Calculated properties

WC run on In2Se (space group P63/mmc) (remark: doubtful: it includes the strain energy of another functional's geometry) finished: structural energy difference relative to the Pnnm form = -57.43 meV/atom